Computed values

amorphous InGaZnO4 (cooled at 3 K/ps), Zn atom (neighbours O at 1.92, 1.93 and 2.12 Å; H at 1.63 Å; nearest metal Ga at 3.03 Å; 1.63 Å from the defect) at interstitial H (charge -1; as H on metal; nearest metals Zn at 1.6 Å, In at 1.8 Å, In at 3.4 Å, In at 3.4 Å and Zn at 3.4 Å); LAK ΔSCF on r2SCAN geometries (remark: not checked against measurements; a learned potential made the glass; usually not the lowest form at this charge; includes a lasting rearrangement of the glass; without the cell's charged background, about 0.2 eV higher per unit of positive charge); core-level Zn 2p binding-energy shift (relative to its element's mean in the defect-free film): -0.25 eV